{"compound": "Li⁺ + Cl + 2e⁻ channel of gas-phase LiCl electron ionization", "method": "r²SCAN-D4//ωB97X-D3(BJ)", "remark": "not checked against measurements", "0 K thermochemical threshold energy [eV]": 10.12}
{"compound": "gas-phase dissociative electron attachment e⁻ + SiH2=NH → SiH2 + NH⁻", "system": "parent molecule: silanimine", "method": "CCSD(T)//ωB97X-D3(BJ)", "remark": "not checked against measurements", "0 K thermochemical threshold energy [eV]": 4.32}